DFT results

PBEsol run on ZrPd8 (Immm) finished: electronic density of states near the Fermi level (within about 0.4 eV) = 0.883 states/eV per atom